DFT results

Crystal; Space group; Case; Method; Remark; Result
D022 VPd3; I4/mmm; +1% biaxial strain in the (001) plane; DFT (PBEsol); -; "mean density of states in a window of roughly ±0.2 eV centred on E_F 0.829 states/eV per atom; ⟨v_F⟩ 2.875 10⁵ m/s; spin polarization ratio near the Fermi energy 22.09 %; largest atomic spin magnetic moment 0.358 μ_B; elastic strain energy 2.385 meV per atom; mean in-plane stress (negative in compression) 2.733 GPa"
Mo1 Ta3 W4; Pmm2; -; DFT (PBEsol); -; "softest optical mode frequency at q = 0 (negative if unstable) 97.47 1/cm; electron-phonon coupling parameter 0.572; conduction-electron mean free path at 300 K 3.475 nm"
Ba1 Lu4 O8 Pb1; Amm2; under biaxial strain of +3% in the (001) plane; DFT (r2SCAN); -; cell volume per atom 15.3 A^3/atom
Ge1 Mg1 S2; R-3m; -; DFT (PBEsol); doubtful; "mean clamped-ion dielectric constant 10.64; directionally averaged lattice thermal conductivity κ_L at 300 K 2.422 W m-1 K-1; lattice thermal conductivity perpendicular to the c axis at 300 K 2.417 W m-1 K-1; κ_ph ∥ c at 300 K 2.430 W m-1 K-1; mean phonon thermal conductivity κ_ph at 300 K, excluding phonon-isotope scattering 2.436 W m-1 K-1; zero-frequency electronic refractive index (directional average) 3.262"
Ca1 O6 Sr2 W1; C2/m; -; DFT (PBEsol); -; bulk modulus B 124 GPa
ordered CsPbICl1.5Br0.5; Amm2; sheared by +5.4% between the [100] and [001] axes; SG4; -; softest optical mode frequency at q = 0 (negative if unstable) 11.11 1/cm
ordered ZnS0.25Te0.75; R3m; -; DFT (LDA); -; calculated band gap 0.32 eV
Hf2 Ir1 Pd1; Fm-3m; -; DFT (r2SCAN); -; "crystal density 15.45 g cm⁻³; average nearest-neighbor distance 2.839 Å; cell parameter a 6.557 Å; mean distance between the palladium site and the 8 closest atoms 2.839 Å"